Formula & System & Functional & Remark & Average initial-state Ge 2p core-level shift (CLS, binding-energy scale) from pristine bulk for 3 atoms in the shell 3.0 Å from the defect center, lower in value of the shell's 2 environments [eV] & Initial-state ΔE$_{B}$(Ge 2p) w.r.t. perfect crystal (avg. of 3 atoms at r = 3.0 Å from defect center, higher-valued of 2 site types at this r) [eV] & Average initial-state Ge 2p core-level shift (CLS, binding-energy scale) from pristine bulk for 2 atoms in the shell 4.2 Å from the defect center, lower in value of the shell's 2 environments [eV] & Initial-state ΔE$_{B}$(Ge 2p) w.r.t. perfect crystal (avg. of 6 atoms at r = 4.2 Å from defect center, higher-valued of 2 site types at this r) [eV] & Ge 2p binding-energy shift from the defect-free crystal in the initial-state approximation (average of 3 atoms 5.0 Å from the defect center) [eV] \\
\hline
germanium & P-Si pair (PGe–SiGe), using measured cell parameters, net charge +1 & r²SCAN & such values missed their lab check; one k-point can split like atoms by about 0.3 eV & 0.22 & 0.67 & 0.18 & 0.24 & 0.26 \\